Task: estimate the PBE0@PBE result for a 2D sheet of ordered Hf<sub>0.75</sub>Zr<sub>0.25</sub>Se<sub>2</sub> (both in-plane lattice constants changed by +1.5%).
Answer: calculated direct band gap 2.276 eV

Q: What does r2SCAN meta-GGA give for Pb2TeSeO6 in Pm (-3% uniaxial strain along [010])?
A: The calculated direct band gap is 3.061 eV.

Task: estimate the rev-vdW-DF2 result for W3MoTe8 in Pmm2 (-1.5% biaxial strain in the (010) plane).
Answer: calculated direct band gap 0.750 eV

Task: estimate the GGA-PBEsol result for HgAs<sub>2</sub>O<sub>6</sub> in P-31m, trigonal (+2.25% (0001) biaxial strain, out-of-plane dimension fixed).
Answer: calculated direct band gap 1.027 eV

Q: What does GGA-PBEsol give for sodium iron nitride (NaFeN) in P6<sub>3</sub>mc, hexagonal (biaxially strained by +0.5% in the (10-10) plane)?
A: The calculated direct band gap is 0.592 eV.

Task: estimate the PBEsol+D3 result for GeAs2S2Te2 in Cm (remark: doubtful: the gap is so narrow that the bands may be crossed or inverted).
Answer: calculated direct band gap 0.204 eV

Q: What does WC give for NaSc2CuO4 in C2/m?
A: The calculated direct band gap is 2.792 eV.

Q: What does PBE0@PBE give for Ge2CO2 in I-4m2 (-0.5% biaxial strain in the (001) plane)?
A: The calculated direct band gap is 3.514 eV.

Q: What does HSE06@PBE give for GeSiO4 in P63 (-3% biaxial strain in the (0001) plane, other dimensions held)?
A: The calculated direct band gap is 6.332 eV.

Task: estimate the HSE06 hybrid DFT result for MgFe<sub>2</sub>O<sub>4</sub> (magnesium ferrite) in I4<sub>1</sub>/amd, tetragonal (-2.4% strain applied along the [100] axis).
Answer: calculated direct band gap 2.736 eV and highest spin moment of any atom 4.215 μ_B
When MgFe2O4 (spinel, Fd-3m) is measured, the ordered moment is 3.89 μB (for Fe, Fe3+ on tetrahedral A site, 14 mol% Mg on A sites, neutron diffraction).

Q: What does GGA-PBE give for ZnSiN2 in R3m (+1.6% biaxial strain in the (0001) plane, other dimensions held)?
A: The calculated direct band gap is 0.427 eV.

Task: estimate the rev-vdW-DF2 result for ordered PbS<sub>0.25</sub>Se<sub>0.75</sub> in Pmm2, orthorhombic.
Answer: calculated direct band gap 0.308 eV

Q: What does HSE06@PBE give for SnGe2O6 in C2 (on the lattice of SnSi2O6)?
A: The calculated direct band gap is 4.454 eV.

Task: estimate the rev-vdW-DF2 result for W4S7Se in Pm (-1% uniaxial strain along [010]).
Answer: calculated direct band gap 1.318 eV

Q: What does HSE06+D3(BJ)-ATM give for ordered In<sub>2</sub>S<sub>1.5</sub>Se<sub>1.5</sub> in P2/m, monoclinic (biaxially strained by -3% in the (001) plane)?
A: The calculated direct band gap is 0.911 eV.

Q: What does r2SCAN+D3(BJ) give for AlBNP in P-6m2, hexagonal (+2% strain applied along the [11-20] axis)?
A: The calculated direct band gap is 0.632 eV.